{"compound": "Au6InSn", "space_group": "Cmmm", "method": "PET-OMat-S (machine-learned potential)", "bulk modulus [GPa]": 92}
{"compound": "orthophosphoric acid (H3PO4)", "space_group": "Cm", "method": "mTASK", "electron effective mass [m_e]": 0.57}